Si substituting for Ga near the Si3N4/Al0.25Ga0.75N interfaces on both polar faces, 3.9 Å into Al0.25Ga0.75N from interface 2, N-face Al0.25Ga0.75N (000-1) / Si3N4, 4-fold N coordination; hybrid DFT (HSE06) (remark: one site in one model; shallow levels aren't counted); stable charge from the valence band maximum to the conduction band minimum of Al0.25Ga0.75N 1 e